We ran r²SCAN on the Re2Ho2C3 (0 0 1) surface (C2/m, monoclinic) and found that its work function is 4.54 eV.